Calculated properties

## ordered Ca4As2.5P0.5 [I-4], point defect Ge_{As} (site 1 of 2), sublattice concentration 1/10
DFT-LDA results
DOS near EF (about ±0.4 eV): 0.481 states/eV per atom

## CN3V2W2 [Fmm2], point defect Va_{W} (q = 0), 24-site supercell
HSE results
DOS near EF (about ±0.4 eV): 0.095 states/eV per atom
spin polarization near EF: 38.55 %
total spin magnetic moment of the cell: 3.063 μB
largest atomic spin magnetic moment: 1.110 μB

## HfNi2Si2 [I4/mmm], point defect Ge_{Ni}, sublattice concentration 1/10
GGA-PBEsol results
DOS near EF (about ±0.4 eV): 0.405 states/eV per atom

## TaMo3S7Te [P3m1]
HSE12s results
DOS near EF (about ±0.4 eV): 0.191 states/eV per atom

## Fe3Co4 [I4/mmm], neutral Co-on-Fe antisite (site 1 of 2), 35-atom cell
r2SCAN+rVV10 results
DOS near EF (about ±0.4 eV): 0.492 states/eV per atom
spin polarization near EF: -47.18 %
total spin magnetic moment of the cell: 79.71 μB
largest atomic spin magnetic moment: 3.067 μB

## ordered TaW0.8Mo0.2 [P4/mmm]
GGA-PBEsol results
DOS near EF (about ±0.4 eV): 0.734 states/eV per atom

## In7Pd3 [Im-3m], point defect Mg_{Pd}, sublattice concentration 1/12
r2SCAN+D3(BJ) results
DOS near EF (about ±0.4 eV): 0.217 states/eV per atom

## Y3IrPtAgIn3 [P3]
r²SCAN results
DOS near EF (about ±0.4 eV): 0.527 states/eV per atom

## WTiMo2S8 [P3m1], Cr substituting for Mo (site 1 of 2), 1 in 6
HSE06+D3(BJ) results
DOS near EF (about ±0.4 eV): 0.089 states/eV per atom

## NbSn5 [Pmma]
HSE results
DOS near EF (about ±0.4 eV): 0.372 states/eV per atom

## Mg4Zr4ZnCd [Cmmm]
r²SCAN results
DOS near EF (about ±0.4 eV): 0.772 states/eV per atom
ΔE_mix vs. I4/mmm Mg2Zr2Zn and I4/mmm Mg2Zr2Cd: 14.95 meV atom⁻¹

## Pt3AuSb8 [R-3], Si substituting for Sb (next to 1 Au, 2 Pt and 1 Sb), 1 in 16
OFR2 results
DOS near EF (about ±0.4 eV): 0.255 states/eV per atom

## TiV2Ir [F-43m], Cr substituting for V (next to 4 Ti and 4 V), 1 in 16
HISS results
DOS near EF (about ±0.4 eV): 0.637 states/eV per atom

## Ir4Nb5Zn [P4/mmm], point defect Sc_{Nb} (site 2 of 3), sublattice concentration 1/20
r²SCAN results
DOS near EF (about ±0.4 eV): 0.773 states/eV per atom

## FeGe2 (iron digermanide) [I4/mcm], point defect Ta_{Ge}, sublattice concentration 1/16
HSE results
DOS near EF (about ±0.4 eV): 0.273 states/eV per atom
spin polarization near EF: 11.92 %
total spin magnetic moment of the cell: 15.5 μB
largest atomic spin magnetic moment: 2.571 μB

## Al2NbNi8Rh [P4/mmm]
r²SCAN results
DOS near EF (about ±0.4 eV): 0.823 states/eV per atom